Y2MgNi2 [P4/mbm] | r2SCAN | number of 4d electrons per yttrium atom in filled states 2.3 | occupied Y 4d band center relative to the Fermi level -2.03 eV | number of 3d electrons per nickel atom in filled states 8.9 | occupied Ni 3d band center relative to the Fermi level -1.81 eV
C15H9BrClN2O3Re [P-1] | r²SCAN+rVV10 | number of 3p electrons per chlorine atom in filled states 5.1 | chlorine 3p band centre (filled states only, valence band top at zero) -3.38 eV
Y2AgIn2 [Amm2] | r2SCAN | number of 5p electrons per indium atom in filled states 2.4 | occupied In 5p band center relative to the Fermi level -2.21 eV
Ca$_2$Pd$_3$Sb$_4$ [I4/mmm] | r2SCAN | number of 4d electrons per palladium atom in filled states 9.4 | occupied Pd 4d band center relative to the Fermi level -3.35 eV | number of 5s electrons per antimony atom in filled states 1.7 | occupied Sb 5s band center relative to the Fermi level -9.52 eV | number of 5p electrons per antimony atom in filled states 3.7 | occupied Sb 5p band center relative to the Fermi level -3.17 eV
InIrSe$_3$ [C2/m] | r²SCAN+rVV10 | number of 5s electrons per indium atom in filled states 1.1 | indium 5s band centre (filled states only, valence band top at zero) -5.63 eV | number of 5p electrons per indium atom in filled states 1.5 | number of 5d electrons per iridium atom in filled states 7.7 | iridium 5d band centre (filled states only, valence band top at zero) -2.73 eV | number of 4p electrons per selenium atom in filled states 4.4
YNi$_2$RuB [P4/mmm] | r2SCAN | number of 4d electrons per yttrium atom in filled states 2.1 | occupied Y 4d band center relative to the Fermi level -2.78 eV | number of 3d electrons per nickel atom in filled states 8.8 | occupied Ni 3d band center relative to the Fermi level -2.12 eV | number of 4d electrons per ruthenium atom in filled states 7.5 | occupied Ru 4d band center relative to the Fermi level -2.48 eV
LuOsB$_4$ [Pbam] | r2SCAN | number of 2p electrons per boron atom in filled states 2.5 | occupied B 2p band center relative to the Fermi level -5.47 eV
Cs$_2$Cu$_3$HfF$_{12}$ [R$\bar{3}$m] | r²SCAN+U | number of 2p electrons per fluorine atom in filled states 5.7 | fluorine 2p band centre (filled states only, valence band top at zero) -2.80 eV